We ran SevenNet-l3i5+D3(BJ) (machine-learned potential) on BiLaO2I2 (P4mm, #99) and found that its volume is 25.7 Å³ per atom.
We ran PBEsol on W2Cr3Mo (Amm2) and found that its volume is 13.5 Å³ per atom.